TASK on r²SCAN geometries run on Ge:B (Fd-3m, [B] = 3.4×10²⁰ cm⁻³, 0.781% of Ge sites), neutral dopants arranged periodically, fixed undoped r2SCAN cell, without spin-orbit interaction, Ec evaluated at L (remark: not checked against measurements) finished: EV − EF = 0.233 eV, Fermi level position below the conduction band minimum = 0.997 eV
LAK on r²SCAN+rVV10 geometries run on Ta-doped 2H-MoSe2 (P63/mmc) with 3.12% of Mo sites substituted (5.0×10²⁰ cm⁻³), layered bulk, periodic dopants (q = 0), undoped r2SCAN+rVV10 cell, w/o SOC (remark: not checked against measurements; the sampled k-points may miss some valleys) finished: penetration of the Fermi level into the valence band of the impurity-free host with as many holes in a uniform negative background = 0.243 eV
LAK on r²SCAN geometries run on SiGe (space group F-43m) doped with 3.7×10²⁰ cm⁻³ Al occupying 1.56% of the Si sublattice, ordered alloy, neutral dopants in a periodic supercell, undoped r2SCAN lattice parameters, without SOC (remark: not checked against measurements) finished: penetration of the Fermi level into the valence band of the impurity-free host with as many holes in a uniform negative background = 0.187 eV
LAK on r²SCAN+rVV10 geometries run on 2H-WS2 (P63/mmc) with N on 1.56% of the S sites (5.7×10²⁰ cm⁻³), bulk layered crystal, periodic array of neutral dopants, at the undoped r2SCAN+rVV10 lattice, no spin-orbit coupling (remark: not checked against measurements) finished: EV − EF = 0.276 eV, Fermi level position below the conduction band minimum = 1.377 eV
r²SCAN on r²SCAN+rVV10 geometries run on 2H-MoSe2 (P63/mmc) with Nb on 4.17% of the Mo sites (6.7×10²⁰ cm⁻³), bulk layered crystal, periodic array of neutral dopants, at the undoped r2SCAN+rVV10 lattice, no spin-orbit coupling (remark: not checked against measurements; the sampled k-points may miss some valleys) finished: EV − EF = 0.250 eV, Fermi level position below the conduction band minimum = 1.217 eV
LAK on r²SCAN geometries run on Al-doped 4H-SiC (P6₃mc, 0.781% of Si sites substituted, 3.8×10²⁰ cm⁻³), neutral dopant in a periodic supercell, hexagonal site with 4 C neighbors, undoped r2SCAN lattice parameters, 3m site symmetry, without SOC (remark: not checked against measurements; another form is close in energy, and other methods may prefer it) finished: energy of the VBM above the Fermi level for the undoped host at the same hole concentration, assuming rigid bands = 0.087 eV, rigid-band DOS at EF of the host at the same p-type carrier concentration = 6.7e+21 per eV per cm³
TASK on r²SCAN geometries run on SiGe (F-43m) with 6.25% of the Ge atoms replaced by In (1.5×10²¹ cm⁻³), ordered alloy, neutral dopants in a periodic supercell, undoped r2SCAN lattice parameters, without SOC (remark: not checked against measurements) finished: energy of the VBM above the Fermi level for the undoped host at the same hole concentration, assuming rigid bands = 0.501 eV, rigid-band DOS at EF of the host at the same p-type carrier concentration = 5e+21 per eV per cm³
r²SCAN on r²SCAN+rVV10 geometries run on 2H-MoTe2 (P63/mmc) with Ta on 3.12% of the Mo sites (4.1×10²⁰ cm⁻³), bulk layered crystal, periodic array of neutral dopants, at the undoped r2SCAN+rVV10 lattice, no spin-orbit coupling (remark: not checked against measurements; the sampled k-points may miss some valleys) finished: EV − EF = 0.089 eV, Fermi level position below the conduction band minimum = 0.951 eV
TASK on r²SCAN geometries run on SiGe (space group F-43m) doped with 2.2×10²⁰ cm⁻³ In occupying 0.926% of the Si sublattice, ordered alloy, neutral dopants in a periodic supercell, undoped r2SCAN lattice parameters, without SOC (remark: not checked against measurements) finished: penetration of the Fermi level into the valence band of the impurity-free host with as many holes in a uniform negative background = 0.153 eV
TASK on r²SCAN geometries run on InP (space group F-43m) doped with 7.3×10²⁰ cm⁻³ Cd occupying 3.7% of the In sublattice, periodic dopant array, charge state q = 0, cell fixed to the undoped r2SCAN+rVV10 lattice, no SOC (remark: not checked against measurements) finished: EV − EF = 0.200 eV, Fermi level position below the conduction band minimum = 1.970 eV
r2SCAN run on Ge:In (Fd-3m, [In] = 2.0×10²⁰ cm⁻³, 0.463% of Ge sites), neutral dopants arranged periodically, fixed undoped r2SCAN cell, without spin-orbit interaction, Ec evaluated at L (remark: not checked against measurements) finished: energy of the VBM above the Fermi level for the undoped host at the same hole concentration, assuming rigid bands = 0.153 eV, rigid-band DOS at EF of the host at the same p-type carrier concentration = 2.1e+21 per eV per cm³
TASK on r²SCAN geometries run on Ga-substituted Si3Ge (P-4m2, 2.08% of Ge atoms replaced, dopant density 2.5×10²⁰ cm⁻³), ordered alloy, neutral dopants in a periodic supercell, undoped r2SCAN lattice parameters, without SOC (remark: not checked against measurements) finished: penetration of the Fermi level into the valence band of the impurity-free host with as many holes in a uniform negative background = 0.164 eV